{"compound": "bare m-HfO₂(-111) surface", "system": "C atom (bonded to 3 H and C; 3.8 Å above the adsorbate-free surface's top heavy atom; one of 2 alike) of intact adsorbed SiH3(NiPr2), coverage 0.76 × 10¹⁴ cm⁻²", "method": "PBEsol ΔSCF on r²SCAN+rVV10 geometries", "remark": "not checked against measurements; at best metastable, as a reacted form is lower", "ΔEB(C 1s) relative to C coordinated by 3 H and one C in SiH₃(NiPr₂) gas [eV]": -0.62}
{"compound": "α-cristobalite SiO2(101) with 2.4 OSiMe3 and 2.4 OH per nm²", "system": "C atom (in C5H5F3O2; bonded to 3 F and C) of reacted trifluoroacetylacetone (enol) (turned into C6H8F3O2 (with CH3 from the slab, on Si)), coverage 0.61 per nm²", "method": "r²SCAN ΔSCF on r²SCAN+rVV10 geometries", "remark": "not checked against measurements; one of several forms of this termination; other products may be lower", "core-level C 1s binding-energy shift (relative to C bonded to 3 F and C in gaseous Htfac) [eV]": -1.54, "initial-state part of the C 1s shift (relative to C bonded to 3 F and C in gaseous Htfac) [eV]": -0.70, "final-state (screening) part of the C 1s shift (relative to C bonded to 3 F and C in gaseous Htfac) [eV]": -0.84}
{"compound": "bare Mo(110)", "system": "C atom (bonded to 3 H and C; one of 3 alike) of intact adsorbed tBuNH2, coverage 0.89 per nm²", "method": "r²SCAN ΔSCF on r²SCAN+rVV10 geometries", "remark": "not checked against measurements", "core-level C 1s binding-energy shift (relative to C bonded to 3 H and C in gaseous tBuNH2, after adding the adsorbate-free surface's work function) [eV]": -0.77, "initial-state part of the C 1s shift (relative to C bonded to 3 H and C in gaseous tBuNH2, after adding the adsorbate-free surface's work function) [eV]": 1.62, "final-state (screening) part of the C 1s shift (relative to C bonded to 3 H and C in gaseous tBuNH2, after adding the adsorbate-free surface's work function) [eV]": -2.39}
{"compound": "bare W(110)", "system": "C atom (bonded to H and 2 C, and to W of the surface; C-C 1.44 to 1.45 Å, C-surface W 2.52 Å; one of 2 alike) of intact adsorbed benzaldehyde, coverage 0.88 per nm²", "method": "RPBE ΔSCF on r²SCAN+rVV10 geometries", "remark": "not checked against measurements", "core-level C 1s binding-energy shift (relative to C bonded to H and 2 C in gaseous benzaldehyde, a mean over 2 such atoms, after adding the adsorbate-free surface's work function) [eV]": -1.22}
{"compound": "hydroxylated β-Ga2O3(010), with 5.8 terminal OH and 5.8 bridging OH per nm²", "system": "C atom (in CHO2; bonded to H and 2 O) of the adsorbed product of the step OH* + HCOOH → O2CH* + H2O, coverage 0.73 per nm²", "method": "r²SCAN ΔSCF on r²SCAN+rVV10 geometries", "remark": "not checked against measurements; the product may have lower forms; less sure, as electrons probably drifted into a level that the hole pulls down", "shift in carbon 1s binding energy from that of carbon bonded to H and 2 O in HCOOH vapour [eV]": -1.85, "final-state part of the C 1s XPS binding-energy shift relative to C bonded to H and 2 O in isolated HCOOH [eV]": -1.84}
{"compound": "bare TiN(100) surface", "system": "C atom (in C4H10Ga; bonded to 3 H and C; one of 2 alike) of the adsorbed product of the step GaEt3 → GaEt2* + Et*, coverage 0.86 × 10¹⁴ cm⁻²", "method": "PBEsol ΔSCF on r²SCAN+rVV10 geometries", "remark": "not checked against measurements; the product may have lower forms; the hole is probably overscreened in this small cell; a charge-transfer final state, so the main line may lie higher", "ΔBE (C 1s, adsorbate-free surface WF added) vs. C bonded to 3 H and C in TEGa gas [eV]": -1.94}
{"compound": "hydroxylated α-Al2O3(0001), with 15.3 bridging OH per nm²", "system": "C atom (bonded to 3 H and C; one of 5 alike) of intact adsorbed Ta(OEt)5, coverage 0.73 per nm²", "method": "PBEsol ΔSCF on r²SCAN+rVV10 geometries", "remark": "not checked against measurements", "core-level C 1s binding-energy shift (relative to C bonded to 3 H and C in gaseous Ta(OEt)5) [eV]": -0.89}
{"compound": "4H-SiC", "system": "antisite carbon on the silicon sublattice next to scandium at the silicon position (CSi–ScSi), 4H polytype, charge -1, on the Si site with 4 C at 1.88 to 1.89 Å, atom: C with 3 Si at 1.82 to 1.83 Å and 1 Sc at 2.12 Å, 2.1 Å from the defect", "method": "HSE06 ΔSCF on r²SCAN geometries", "remark": "such values missed their lab check", "C 1s XPS chemical shift vs. the equivalent site in the defect-free crystal [eV]": -1.44, "C 1s core-level shift with respect to the site-averaged pristine bulk value [eV]": -1.47}
{"compound": "hydroxyl-covered monoclinic ZrO₂(-111) with a bridging OH density of 4.5 × 10¹⁴ cm⁻²", "system": "C atom (bonded to 3 H and In, and to Zr of the surface) of intact adsorbed InMe3, coverage 0.75 × 10¹⁴ cm⁻²", "method": "PBEsol ΔSCF on r²SCAN+rVV10 geometries", "remark": "not checked against measurements; a bond of the surface opens", "C 1s XPS chemical shift vs. gas-phase In(CH3)3 (C bonded to 3 H and In) [eV]": -1.28}
{"compound": "hydrogen-passivated Ge(100)-2×1 surface with a single H on every dimer atom", "system": "C atom (in C6H18HfN3; bonded to 3 H and N; one of 6 alike) of the adsorbed product of the step Ge-H* + Hf(NMe2)4 → Ge-Hf(NMe2)3* + HNMe2, coverage 0.78 × 10¹⁴ cm⁻²", "method": "PBEsol ΔSCF on r²SCAN+rVV10 geometries", "remark": "not checked against measurements; the product may have lower forms", "C 1s binding-energy shift relative to gas-phase Hf(NMe2)4 (C bonded to 3 H and N), averaged over 8 atoms of this kind [eV]": -0.05}
{"compound": "Ir(111) (clean surface)", "system": "C atom (bonded to H, O and 2 C; one of 4 alike) of intact adsorbed Ti(OiPr)4, coverage 0.63 × 10¹⁴ cm⁻²", "method": "RPBE ΔSCF on r²SCAN+rVV10 geometries", "remark": "not checked against measurements", "core-level C 1s binding-energy shift (relative to C bonded to H, O and 2 C in gaseous Ti(OiPr)4, after adding the adsorbate-free surface's work function) [eV]": -0.47}
{"compound": "Ta(110) (clean surface)", "system": "C atom (bonded to 3 H and N; one of 6 alike) of intact adsorbed HfCp(NMe2)3, coverage 0.81 × 10¹⁴ cm⁻²", "method": "RPBE ΔSCF on r²SCAN+rVV10 geometries", "remark": "not checked against measurements; partly dissociated, with a bond stretched by over 18%", "work-function-corrected C 1s BE shift (adsorbate-free surface Φ added) relative to C coordinated to 3 H and one N in tris(dimethylamino)cyclopentadienylhafnium vapor [eV]": -0.33}
{"compound": "hydrogen-passivated Si(100)-2×1 surface with a single H on every dimer atom", "system": "C atom (in C6H14O3V; bonded to 3 H and C; one of 4 alike) of the adsorbed product of the step Si-H* + VO(OiPr)3 → Si-VO(OiPr)2* + iPrOH, coverage 0.85 × 10¹⁴ cm⁻²", "method": "r²SCAN ΔSCF on r²SCAN+rVV10 geometries", "remark": "not checked against measurements; the product may have lower forms", "core-level C 1s binding-energy shift (relative to C bonded to 3 H and C in gaseous VO(OiPr)3) [eV]": -0.57, "initial-state part of the C 1s shift (relative to C bonded to 3 H and C in gaseous VO(OiPr)3) [eV]": 0.50, "final-state (screening) part of the C 1s shift (relative to C bonded to 3 H and C in gaseous VO(OiPr)3) [eV]": -1.07}
{"compound": "β-Si₃N₄ (0001) surface without adsorbates", "system": "C atom (in CHF; bonded to H and F, and to N of the surface) of reacted CHF3 (split into CHF (on N) and 2 × F (on Si)), coverage 0.67 × 10¹⁴ cm⁻²", "method": "r²SCAN ΔSCF on r²SCAN+rVV10 geometries", "remark": "not checked against measurements; the surface is metastable, as it has a lower form; other products may be lower; less sure, as electrons probably drifted into a level that the hole pulls down", "shift in carbon 1s binding energy from that of carbon bonded to H and 3 F in CHF₃ vapour [eV]": -5.03, "final-state part of the C 1s XPS binding-energy shift relative to C bonded to H and 3 F in isolated CHF₃ [eV]": -3.75}
{"compound": "4H-SiC with SiO₂ films on its polar faces", "system": "C atom (bonded to 1 H at 1.08 Å and 3 Si at 1.86 to 1.87 Å; bonded to the added H; 3.9 Å into the 4H-SiC from the interface at the Si face (0001) of 4H-SiC) at a Si vacancy with added 3 H (charge 0; spin moment 1 μB; 3.1 Å into the 4H-SiC from the interface at the Si face (0001) of 4H-SiC) in a stack", "method": "r²SCAN ΔSCF on HSE06 geometries", "remark": "atoms' shifts narrowly missed their lab check; one small model of the interface; the mean of any spin-split line", "C 1s binding energy shift with respect to the average in the interior of defect-free 4H-SiC [eV]": 0.01}
{"compound": "bare RuAl(110) surface", "system": "C atom (bonded to H, 2 C and Ru; one of 4 alike) of intact adsorbed (benzene)(1,3-cyclohexadiene)ruthenium, coverage 1.00 × 10¹⁴ cm⁻²", "method": "PBEsol ΔSCF on r²SCAN+rVV10 geometries", "remark": "not checked against measurements; partly dissociated, with a bond stretched by over 18%; at best metastable, as a reacted form is lower", "core-level C 1s binding-energy shift (relative to C bonded to H, 2 C and Ru in gaseous Ru(C6H6)(chd), a weighted mean over 8 such atoms, after adding the adsorbate-free surface's work function) [eV]": -1.01}
{"compound": "Cu(111) (clean surface)", "system": "C atom (bonded to 3 H and In; one of 2 alike) of intact adsorbed (3-dimethylaminopropyl)dimethylindium, coverage 1.14 × 10¹⁴ cm⁻²", "method": "r²SCAN ΔSCF on r²SCAN+rVV10 geometries", "remark": "not checked against measurements; partly dissociated, with a bond stretched by over 18%; at best metastable, as a reacted form is lower", "core-level C 1s binding-energy shift (relative to C bonded to 3 H and In in gaseous InMe2(dmp), after adding the adsorbate-free surface's work function) [eV]": -1.16, "initial-state part of the C 1s shift (relative to C bonded to 3 H and In in gaseous InMe2(dmp), after adding the adsorbate-free surface's work function) [eV]": 1.10, "final-state (screening) part of the C 1s shift (relative to C bonded to 3 H and In in gaseous InMe2(dmp), after adding the adsorbate-free surface's work function) [eV]": -2.26}
{"compound": "bare In₀.₅Ga₀.₅As(110) surface", "system": "C atom (bonded to 3 F and C; one of 2 alike) of intact adsorbed hexafluoroacetylacetone (enol), coverage 0.69 × 10¹⁴ cm⁻²", "method": "r²SCAN ΔSCF on r²SCAN+rVV10 geometries", "remark": "not checked against measurements; the alloy is an ordered stand-in; less sure, as electrons probably drifted into a level that the hole pulls down", "C 1s BE shift relative to the free Hhfac molecule (C bonded to 3 F and C), 2-atom average [eV]": -2.26, "final-state (screening) part of the C 1s shift (relative to C bonded to 3 F and C in gaseous Hhfac, a mean over 2 such atoms) [eV]": -1.69}
{"compound": "unfunctionalized (10-10) face of ZnO in the wurtzite structure", "system": "C atom (in CH3; bonded to 3 H, and to Zn of the surface) of the adsorbed product of the step AlMe2(OiPr) → AlMe(OiPr)* + Me*, coverage 0.75 × 10¹⁴ cm⁻²", "method": "PBEsol ΔSCF on r²SCAN+rVV10 geometries", "remark": "not checked against measurements; the product may have lower forms", "C 1s core-electron binding energy shift (ΔCEBE) relative to C attached to 3 H and Al in an isolated (CH3)2AlOCH(CH3)2 molecule [eV]": -1.67}
{"compound": "bare hexagonal La2O3(0001)", "system": "C atom (bonded to H and 2 O, and to O of the surface) of intact adsorbed HCOOH, coverage 0.83 per nm²", "method": "r²SCAN ΔSCF on r²SCAN+rVV10 geometries", "remark": "not checked against measurements; at best metastable, as a reacted form is lower; a bond of the surface opens; a little less sure, as it converged slowly", "shift in carbon 1s binding energy from that of carbon bonded to H and 2 O in HCOOH vapour [eV]": -2.58, "final-state part of the C 1s XPS binding-energy shift relative to C bonded to H and 2 O in isolated HCOOH [eV]": -2.25}
{"compound": "Rh(111) (clean surface)", "system": "C atom (bonded to 3 C, and to Rh of the surface) of intact adsorbed Ru(EtCp)2, coverage 1.01 × 10¹⁴ cm⁻²", "method": "r²SCAN ΔSCF on r²SCAN+rVV10 geometries", "remark": "not checked against measurements; partly dissociated, with a bond stretched by over 18%", "core-level C 1s binding-energy shift (relative to C bonded to 3 C and Ru in gaseous Ru(EtCp)2, after adding the adsorbate-free surface's work function) [eV]": -0.49, "initial-state part of the C 1s shift (relative to C bonded to 3 C and Ru in gaseous Ru(EtCp)2, after adding the adsorbate-free surface's work function) [eV]": 1.88, "final-state (screening) part of the C 1s shift (relative to C bonded to 3 C and Ru in gaseous Ru(EtCp)2, after adding the adsorbate-free surface's work function) [eV]": -2.37}
{"compound": "Ti(0001) (clean surface)", "system": "C atom (in C5H7O; bonded to 2 C and O, and to 2 Ti of the surface) of reacted acetylacetone (enol) (split into C5H7O (on Ti), O (on Ti) and H (on Ti)), coverage 0.84 × 10¹⁴ cm⁻²", "method": "PBEsol ΔSCF on r²SCAN+rVV10 geometries", "remark": "not checked against measurements; other products may be lower", "core-level C 1s binding-energy shift (relative to C bonded to O and 2 C in gaseous Hacac, 1.31, 1.38 and 1.49 Å from its heavy neighbours, after adding the adsorbate-free surface's work function) [eV]": -2.75}
{"compound": "bare AlN(10-10) surface", "system": "C atom (bonded to 2 F and 2 C; one of 4 alike) of intact adsorbed octafluorocyclobutane, coverage 1.08 × 10¹⁴ cm⁻²", "method": "PBEsol ΔSCF on r²SCAN+rVV10 geometries", "remark": "not checked against measurements; less sure, as electrons probably drifted into a level that the hole pulls down", "core-level C 1s binding-energy shift (relative to C bonded to 2 F and 2 C in gaseous C4F8) [eV]": -0.81}
{"compound": "pristine Si₀.₅Ge₀.₅(100) with buckled dimers in a p(2×2) arrangement", "system": "C atom (bonded to 2 O, and to Ge of the surface) of intact adsorbed CO2, coverage 0.82 × 10¹⁴ cm⁻²", "method": "HSE06 ΔSCF on r²SCAN+rVV10 geometries", "remark": "not checked against measurements; one random arrangement of the alloy; less sure, as electrons probably drifted into a level that the hole pulls down", "ΔBE(C 1s) vs. gas-phase CO₂ (reference C bonded to 2 O) [eV]": -5.77}